Simulation summary

low-density amorphous InGaZnO$_4$ (5.53 g/cm³), Zn atom (neighbours O at 1.88, 1.92 and 1.93 Å; nearest metal In at 3.09 Å; 2.01 Å from the defect) at an O vacancy (charge +1; the missing O was bonded to 1 In, 1 Ga and 2 Zn; nearest metals Ga at 1.8 Å, Zn at 2.0 Å, In at 2.3 Å, Zn at 2.6 Å and Ga at 3.5 Å) by LAK on r2SCAN geometries (remark: a learned potential made the glass; this form is never the stable one in HSE06) => s contribution to the local spin moment in the PAW sphere 0.030 electrons, on-site p spin magnetisation within the PAW radius 0.034 electrons, d spin density integrated over the atom's PAW sphere 0.008 electrons